Computed values

With r²SCAN, we obtain for 193Ir Mössbauer spectroscopy of tetragonal Ti₃Ir₂Ga [P4/mmm] an isomer shift against Ir metal (Ir) of 1.36 mm/s.